Computed values

At the ωB97M-V/C-PCM//B3LYP-D4 level, the reaction of HF with Cd(OH)(SeH)(H2O)2 in water to give CdF(OH)(H2O)2 and SeH2 (undissociated molecules at 1 mol/L in pure water, no explicit solvent) (remark: checked against only a few measurements) shows a Gibbs energy of reaction at 25 °C of 48.0 kJ/mol.
According to DFT-PBEsol, the band of the in-plane vibration of H bonded to three W (mixed with the up-and-down vibration of H bonded to three W; the higher in wavenumber of 2 such; one mode per cell) at the reacting site after the step EtSH → SEt* + H* (EtSH dissociates at a bond to H) on clean (110) surface of tungsten (1.1 nm² cell) (remark: such values missed their lab check in r2SCAN+rVV10; the product may have lower forms) has a harmonic wavenumber of 919 cm-1.
At the r2SCAN with half a core hole level, an O atom (neighbours Ga at 1.83 Å (which has 4 O), Ga at 1.84 Å (4 O), In at 2.17 Å (5 O)) in InGaZnO4 quenched into the amorphous state at 270 K ps⁻¹ (defect-free, quenched sample 6, 1 eV broadening, energy scale calibrated to ZnO's measured peak) (remark: not checked against measurements; a learned potential made the glass) shows a peak cross-section of the O K-edge absorption (1st of 2 peaks) of 1.04 Mb and a peak cross-section of the O K-edge absorption (2nd of 2 peaks) of 1.25 Mb.
At the PBEsol ΔSCF on r2SCAN+rVV10 geometries level, a surface Co atom (bonded to H and 7 Si, and to B of the adsorbate; 0.4 Å below the adsorbate-free surface's top heavy atom) beside intact adsorbed BH3 on (111)-oriented CoSi2 with a bare surface ending in the atomic planes Si, Co, Si (coverage 0.91 per nm²) (remark: its lab check passed, but had no case like this; its calibration, in a metal, may not carry over) shows a core-level Co 2p3/2 binding energy (from the Fermi level, calibrated to one measured line) of 778.53 eV.
According to r2SCAN+rVV10, the band of the C-N stretch of N bonded to C and Mo (mixed with the symmetric Mo-N stretch of N bonded to C and Mo; the highest in wavenumber of 3 such; one mode per cell) at the reacting site after the step Si-H* + Mo(NtBu)2(NMe2)2 → Si-Mo(NtBu)2(NMe2)* + HNMe2 on Si(100)-(2×1), with one H on each dimer atom (1.2 nm² cell) (remark: the product may have lower forms) has a mean length of the stretching bonds of 1.445 Å, a Cartesian force constant between the bond's two atoms (along the bond) of 15.1 eV/Å² and a share of the named motion in the band of 49 %.
At the r2SCAN+rVV10 level, the removal of one surface atom as NbF3(g) on initially unpassivated niobium (110) surface with fluorine adsorbed to an areal density of 9.8 atoms/nm² (0.92 nm² cell) (remark: not checked against measurements; an upper bound) shows a removal energy (at the easiest site found, with any ligands taken from the surface) of 8.04 eV.
At the r2SCAN on PBEsol geometries level, interstitial Ta at the ⟨100⟩ edge dislocation in Ta [Im-3m] (Burgers vector ⟨100⟩, line along ⟨011⟩, glide plane (011), one defect per 9.3 Å of line) (remark: this method missed its lab check; may not be converged with the cell's size) shows a binding energy to the dislocation (positive if they attract) of 5.12 eV.
According to r2SCAN+rVV10, an O atom (in C5H7O2; bonded to C, and to Zn of the surface; accepting an H bond from O) of reacted acetylacetone (enol) (split into C5H7O2 (on Zn) and H (on O)) on fluorinated wurtzite ZnO(10-10) with 11.9 F per nm² (coverage 0.75 per nm²) (remark: the surface is metastable, as it has a lower form; other products may be lower) has a bond length O-C of 1.29 Å, a bond length O-Zn (to the surface) of 2.03 Å, a hydrogen-bond length from H to its acceptor (accepted from O) of 1.51 Å and a height above the adsorbate-free surface's top heavy atom of -0.1 Å.
At the HSE06 on r2SCAN+rVV10 geometries level, polar orthorhombic (Pca21) HfO2 with Y on 6.25% of the cation sites and compensating vacancies on 1.56% of the O sites (clamped to the polar phase's (001) plane at 0% biaxial strain, in its own lowest orientation, one quasi-random Hf30Y2O63 cell) (remark: not checked against measurements) shows a computed band gap (counting any defect levels) of 4.9 eV.
According to HISS, the Bi(Ga) defect in β-Ga2O3 (on the Ga site with 6 O neighbours at a mean 2.00 Å, net spin 0 μB at charge +2 and 1 μB at charge +1) (remark: the host also self-traps holes; such barriers missed their lab check, and real ones can be far lower) has a classical capture barrier from the configuration-coordinate curves (hole capture at charge +1) of 0.41 eV and a Marcus capture barrier (hole capture at charge +1) of 0.32 eV.
At the r2SCAN+rVV10 level, the reaction Si-N + HBr → Si-Br + H-N of one molecule with one Si-N bond in vitreous Hf2Si2O5N2 (at one 1.75 Å bond picked for a low transition state and as typical, with the attacked Si bonded to 2 O and 2 N, and the leaving N to 3 Si at angles of 110° and 120° to the bond) (remark: barely checked against measurements; a learned potential made the glass; other bonds change too; probably about 0.2 eV too low, to judge by coupled cluster on molecules; the search is unsure in glasses with a metal; includes the molecule's move from another atom, where it may react more easily; the attacked bond doesn't fully break; a higher saddle may lie on the way) shows an activation barrier (from the molecule's lowest state beside the bond) of 0.41 eV.
According to rev-vdW-DF2, CH2NCH2(ads) → CH2NCH(ads) + H(ads) on Al/Cu-terminated η2-CuAl(001) in the b < c < a axis setting (remark: this method missed its lab check; only an estimate, as no saddle converged) has an activation barrier from the adsorbed reactant of 0.97 eV.
At the HISS level, an O vacancy near the interface of SiO2 on the polar faces of Al0.25Ga0.75N (5.9 Å into the amorphous SiO2 from interface 1, the metal face, (0001), of Al0.25Ga0.75N against SiO2, total charge 0, reaction: among the atoms of Si-Si + a free H atom, a step that forms Si-H) (remark: one path at one site in one model; a more direct path may be much lower; the start was held apart, and is no minimum; a doubtful saddle; no saddle lies above both ends; not checked against measurements) shows a forward barrier of 0.00 eV.
According to rev-vdW-DF2, the band of the rock of NH2 bonded to Si (mixed with the motion of the slab's own bonds; 7 modes per cell) at the reacting site before the step N-H* + HfCl4 → N-HfCl3* + HCl on low-cristobalite SiO2(101) (NH2 coverage: 4.9 nm⁻²) (1.6 nm² cell) (remark: such values missed their lab check in r2SCAN+rVV10; one of several forms of this termination) has a harmonic wavenumber (intensity-weighted mean) of 907 cm-1.
At the r2SCAN ΔSCF on r2SCAN+rVV10 geometries level, a Si atom (in C3H9Si; bonded to 3 C, and to O of the surface) of reacted SiMe3F (split into C3H9Si (on O) and F (on Hf)) on bare, unpassivated (-111) surface of the monoclinic polymorph of HfO2 (coverage 0.76 per nm²) (remark: its lab check passed, but had no case like this; other products may be lower) shows a core-level Si 2p3/2 binding energy (from the vacuum level of the adsorbate-free surface, calibrated to one measured line) of 106.09 eV.
According to HSE06 ΔSCF on r2SCAN+rVV10 geometries, a Hf atom (in C8H25HfN4; bonded to 4 N, and to 2 O of the surface) of reacted Hf(NMe2)4 (turned into C8H25HfN4 (with H from the slab, on In and O)) on hydroxylated bixbyite In2O3(111), with 3.4 bridging OH per nm² (coverage 0.56 per nm²) (remark: its lab check passed, but had no case like this; its calibration, in a metal, may not carry over; other products may be lower; less sure for a transition metal in a compound) has a core-level Hf 4f7/2 binding energy (from the vacuum level of the adsorbate-free surface, calibrated to one measured line) of 20.01 eV.